Computed values

Crystal & Symmetry & Case & Functional & Remark & Result \\
\hline
Al$_3$SbAs$_2$ & I$\bar{4}$m2, no. 119 & - & GGA-PBEsol & without LO-TO splitting & highest optical phonon frequency at Γ 365 cm^-1 \\
Ga$_2$AlB$_2$N$_5$ & R3m, no. 160 & - & GGA-PBEsol & - & C$_{33}$ 609.5 GPa; C$_{44}$ 107.1 GPa; ν (Hill average) 0.298; Vickers hardness (empirical model) 16.48 GPa; longitudinal sound velocity v$_l$ (polycrystalline) 8.911 km/s; S-wave velocity of the polycrystalline material 4.777 km/s \\
CsLi3Br4 & Pm-3m & - & GGA-PBEsol & - & effective mass of electrons 0.39 m0 \\
Ta$_2$Ru$_3$VN$_6$ & P$\bar{6}$m2, no. 187 & - & HISS & - & density of states N(E) averaged over approximately E$_F$ ± 0.4 eV 0.485 states/eV per atom \\
RuRhPt2 & P4/mmm & - & GGA-PBEsol & - & C$_{13}$ 236.7 GPa; C$_{33}$ 446.2 GPa; C$_{44}$ 183.2 GPa; ν (Hill average) 0.294; longitudinal sound velocity v$_l$ (polycrystalline) 5.368 km/s; S-wave velocity of the polycrystalline material 2.898 km/s \\
Ca3Ga2As4 & C2/c & - & r²SCAN & - & atomic volume 24.3 Å^3/atom \\
1T-VTe$_2$ & - & (0001)-plane biaxial strain: -3% & r2SCAN+D3(BJ) & - & density of states N(E) averaged over approximately E$_F$ ± 0.2 eV 0.598 states/eV per atom; mean Fermi speed 2.313 10⁵ m/s; spin polarization P close to the Fermi level 72.96 %; largest local magnetic moment (spin contribution) 1.614 μ_B; strain energy 9.623 meV/atom; avg. in-plane stress (+ = tension) -2.039 GPa \\
FeNi2MgN & P4/mmm & - & r²SCAN & - & net magnetization 0.57 μ_B/atom \\